HSE06 hybrid DFT predicts that Bi on Si's site in beta-Si3N4 (P63/m) (net spin 1 μB at charge -2 and 0 μB at charge -3) (remark: it has rearranged away from the named sites; one vibration describes it poorly; such barriers missed their lab check, and real ones can be far lower) has a classical e⁻ capture barrier (CCD curve crossing, q$_{initial}$ = -2) of 0.05 eV and a Marcus electron-capture barrier, q = -2 of 0.06 eV.